Computed values

ZrWSe4 (Pc) by PET-MAD-S 1.6 (machine-learned potential) → bulk elastic modulus 90 GPa
DyFeCo4 (P-6m2), (0001) in-plane biaxial strain of +0.5% by DFT-PBEsol → total magnetic moment per atom 2.12 μB per atom
CoNi3Si4 (Pmc21), +1.6% biaxial strain in the (001) plane by SevenNet-l3i5 (machine-learned potential) → strain energy 3.116 meV per atom, mean in-plane stress (negative in compression) 2.603 GPa
MnNiCl4 (P4/nbm) by vdW-DF2 → cell volume per atom 21.5 Å^3/atom
ordered Ge0.4Si0.6 (C2/m) by DFT-PBEsol → a-axis lattice constant 20.32 angstrom, cell parameter along the b axis 3.914 angstrom, c 5.529 angstrom, crystal density 3.601 g/cm3, mean nearest-neighbour (NN) spacing 2.377 angstrom, β (conventional cell) 105.7 °
Mg4SnSiO8 (F-43m) by DFT-PBEsol → lowest optical phonon frequency at Γ (imaginary shown as negative) 161.3 1/cm, one-third of the trace of the high-frequency dielectric tensor 3.449, directionally averaged long-wavelength refractive index 1.857, refractive index difference ne − no 0.000
ordered AlAs0.8Sb0.2 (I-4m2), (001) biaxial strain, ε∥ = +1%, ε⊥ = 0 by r²SCAN+rVV10 → calculated energy band gap 1.43 eV
In2SiO5 (Pnma) by SevenNet-0 (machine-learned potential) → formation enthalpy -2.03 eV/atom
cubic spinel zinc indate, (001) in-plane biaxial strain of -1% by DFT-PBE → strain energy 1.738 meV per atom, mean in-plane stress (negative in compression) -1.919 GPa
NaFeSn2O6 (C2/c), no spin by DFT (r2SCAN) (remark: doubtful) → E − EFM (reference started ferromagnetic) 1371 meV per Fe atom
Al3InP2As2 (Fmm2) by HSE06@PBE → calculated energy band gap 1.94 eV
InGaAl2As2Sb2 (Cc) by SevenNet-l3i5 (machine-learned potential) → bulk elastic modulus 53 GPa
Si2N2O (Cmc21), +1.2% biaxial strain in the (001) plane by HSE06@PBE → calculated energy band gap 6.34 eV
AlCu (R-3m), at the lattice parameters of PtCu by WC → mean density of states in a window of roughly ±0.2 eV centred on EF 0.342 states/eV per atom, mean carrier speed at the Fermi energy 8.843 10⁵ m/s
ordered AlP0.25As0.75 (Fmm2) by GFN1-xTB (tight binding) → cell volume per atom 21.5 Å^3/atom
TiTaNbCo9 (P4mm), (001) in-plane biaxial strain of -1% by PW91 → cell volume per atom 11.6 Å^3/atom